Compound & Space group & Theory & Bulk modulus [GPa] \\
\hline
intermetallic TiCu₃In₄ & P4/mmm, No. 123 & DFT (PBEsol) & 100 \\
intermetallic LaY₂Cd₃ & P3̄m1, No. 164 & PET-MAD-S 1.6 (machine-learned potential) & 57 \\
FeCo₅Al₃Si₃ (iron cobalt aluminum silicide) & Imm2, No. 44 & DFT (PBEsol) & 224 \\
Ta3Nb2W & Cmmm & PET-OMAD-S (machine-learned potential) & 177 \\